{"compound": "Y4GeSi3", "space_group": "Pmm2", "method": "r2SCAN", "plasma frequency [eV]": 3.76, "rms Fermi velocity [×10⁵ m/s]": 5.09, "resistivity times mean free path [×10⁻¹⁶ Ω m²]": 18.4, "lowest plasma frequency [eV]": 1.82, "highest plasma frequency [eV]": 5.57, "resistivity times mean free path along best axis [×10⁻¹⁶ Ω m²]": 8.21}
{"compound": "AgMn(SeO4)2", "space_group": "C2/m", "method": "r2SCAN", "hole mass (at 2° from [10−1]) [m_e]": 0.99, "hole mass (along b) [m_e]": 7.8, "hole mass (at 4° from [101]) [m_e]": 43}
{"compound": "orthorhombic Ga7 Mn5 Sc1", "space_group": "Imm2", "method": "r2SCAN", "mean Bader basin volume (Sc) [Å³]": 12.2, "mean Bader basin volume (Mn) [Å³]": 13.3, "mean Bader basin volume (Ga) [Å³]": 17.2}
{"compound": "trigonal Al1 As1 Cr1 O6", "space_group": "P-31c", "method": "r2SCAN+U", "elastic constant (C11) [GPa]": 416, "elastic constant (C12) [GPa]": 151, "elastic constant (C13) [GPa]": 129, "elastic constant (C33) [GPa]": 337, "elastic constant (C44) [GPa]": 159, "elastic constant (C15) [GPa]": -3.3}